Relaxed structures from a DFT study of the reaction Mo((CH3)3CN)2(N(CH3)2)2* + H* → Mo((CH3)3CN)2(N(CH3)2)* + HN(CH3)2* on Si-terminated tetragonal MoSi2(112) precovered with 4.8 H per nm²

They can include metastable forms and reference structures, such as a clean host or a free molecule. Learned potentials proposed many of the starting structures, and made any amorphous part.

A slab (H8Mo32Si80), relaxed in rev-vdW-DF2 with the first 64 atoms held:
120
Lattice="12.8556 0 0 -0.0108 12.8556 0 0 0 27.5" pbc="T T F"
Si 0.033 0.033 6
Si 6.461 0.033 6
Si 3.244 3.247 6
Si 9.672 3.247 6
Si 0.028 6.461 6
Si 6.456 6.461 6
Si 3.239 9.675 6
Si 9.667 9.675 6
Si 4.03 0.817 6.673
Si 10.458 0.817 6.673
Si 0.814 4.031 6.673
Si 7.242 4.031 6.673
Si 4.025 7.245 6.673
Si 10.453 7.245 6.673
Si 0.808 10.459 6.673
Si 7.236 10.459 6.673
Mo 1.63 1.631 7.321
Mo 8.058 1.631 7.321
Mo 4.841 4.845 7.321
Mo 11.269 4.845 7.321
Mo 1.624 8.059 7.321
Mo 8.052 8.059 7.321
Mo 4.836 11.273 7.321
Mo 11.263 11.273 7.321
Si 5.657 2.445 7.968
Si 12.085 2.445 7.968
Si 2.44 5.659 7.968
Si 8.868 5.659 7.968
Si 5.652 8.873 7.968
Si 12.079 8.873 7.968
Si 2.435 12.087 7.968
Si 8.863 12.087 7.968
Si 0.015 0.015 8.641
Si 6.443 0.015 8.641
Si 3.226 3.229 8.641
Si 9.654 3.229 8.641
Si 0.01 6.443 8.641
Si 6.438 6.443 8.641
Si 3.221 9.657 8.641
Si 9.649 9.657 8.641
Mo 4.042 0.829 9.289
Mo 10.47 0.829 9.289
Mo 0.826 4.043 9.289
Mo 7.253 4.043 9.289
Mo 4.037 7.257 9.289
Mo 10.465 7.257 9.289
Mo 0.82 10.471 9.289
Mo 7.248 10.471 9.289
Si 1.642 1.643 9.937
Si 8.069 1.643 9.937
Si 4.853 4.857 9.937
Si 11.281 4.857 9.937
Si 1.636 8.071 9.937
Si 8.064 8.071 9.937
Si 4.847 11.285 9.937
Si 11.275 11.285 9.937
Si 5.639 2.427 10.609
Si 12.066 2.427 10.609
Si 2.422 5.641 10.609
Si 8.85 5.641 10.609
Si 5.633 8.855 10.609
Si 12.061 8.855 10.609
Si 2.417 12.069 10.609
Si 8.845 12.069 10.609
Mo 0.012 0.017 11.258
Mo 6.451 0.006 11.262
Mo 3.221 3.23 11.252
Mo 9.662 3.227 11.259
Mo 0.005 6.461 11.258
Mo 6.426 6.462 11.265
Mo 3.233 9.649 11.27
Mo 9.658 9.661 11.269
Si 10.46 0.814 11.842
Si 0.808 4.017 11.841
Si 4.025 0.817 11.863
Si 7.23 4.027 11.867
Si 4.025 7.24 11.868
Si 10.453 7.24 11.87
Si 0.806 10.454 11.874
Si 7.236 10.456 11.873
Si 1.635 1.623 12.746
Si 8.042 1.648 12.74
Si 8.046 8.052 12.744
Si 4.824 11.28 12.74
Si 11.262 11.276 12.731
Si 4.834 4.85 12.773
Si 11.253 4.861 12.757
Si 1.625 8.051 12.761
Mo 5.627 2.419 13.122
Mo 8.827 5.636 13.119
Mo 2.42 12.061 13.114
Mo 12.043 2.401 13.187
Mo 2.399 5.624 13.15
Mo 5.625 8.843 13.23
Mo 12.048 8.848 13.221
Mo 8.835 12.059 13.162
Si 0.043 0.012 13.845
Si 6.42 0.068 13.844
Si 3.258 3.243 13.846
Si 9.62 9.687 13.848
Si 9.618 3.308 13.857
Si 6.448 6.454 13.853
Si 12.824 6.483 13.855
Si 3.199 9.7 13.858
Si 10.328 0.842 14.299
Si 0.696 4.091 14.294
Si 3.922 0.843 14.47
Si 7.106 4.07 14.476
Si 3.847 7.304 14.467
Si 10.201 7.342 14.478
Si 0.725 10.5 14.498
Si 7.076 10.566 14.502
H 5.936 9.126 14.935
H 12.256 9.218 14.927
H 3.96 0.85 15.979
H 7.167 4.083 15.983
H 3.896 7.295 15.974
H 10.282 7.347 15.984
H 0.83 10.556 15.995
H 7.188 10.625 15.999
